First-principles data

monoclinic AlTlBr4 (C2/m, monoclinic), two-dimensional (2D) nanosheet, 2 layers; vdW-DF-cx (remark: doubtful); hole mass (harmonic mean over directions) 0.726 m_e
tetragonal barium tetrafluorostannate (P4/nmm, tetragonal), two-dimensional (2D) nanosheet, 2 layers; r²SCAN+D3(BJ); hole mass (harmonic mean over directions) 1.878 m_e
monoclinic Ge2SSe (Pm, monoclinic); rev-vdW-DF2; hole mass (harmonic mean over directions) 0.481 m_e
hexagonal Al2CuAgO4 (P-6m2, hexagonal); DFT-PBE (remark: doubtful); hole mass (harmonic mean over directions) 7.389 m_e
monoclinic Ge3SSeTe (Cm, monoclinic); DFT-PBEsol (remark: doubtful); hole mass (harmonic mean over directions) 0.085 m_e
tetragonal Al3PAs2 (I-4m2, tetragonal); DFT-r2SCAN; hole mass (harmonic mean over directions) 0.298 m_e
orthorhombic SnPbCl4 (Pmn21, orthorhombic); DFT-PBE (remark: doubtful); hole mass (harmonic mean over directions) 2.892 m_e
tetragonal scandium tantalate (I41md, tetragonal); SCAN; hole mass (harmonic mean over directions) 2.232 m_e